Calculated properties

Mo2C (Pbcn, No. 60), O bound to the Mo vacancy / PBEsol on rescaled r2SCAN geometries (remark: not checked against measurements; the lowest interstitial has a host atom off its site, which may take a high barrier to reach; in the undisturbed crystal it would dissolve less, bind to vacancies more strongly and perhaps move faster; a lower form may have been missed) / log10 of the vacancies per host atom needed to trap half of the O (100 °C) -17.5 / log10 of the vacancies per host atom needed to trap half of the O (400 °C) -9.8 / log10 of the vacancies per host atom needed to trap half of the O (800 °C) -6.2
ZrC (Fm-3m, No. 225), O bound to the C vacancy / r2SCAN (remark: not checked against measurements) / log10 of the vacancies per host atom needed to trap half of the O (100 °C) -59.8 / log10 of the vacancies per host atom needed to trap half of the O (400 °C) -32.6 / log10 of the vacancies per host atom needed to trap half of the O (800 °C) -20.1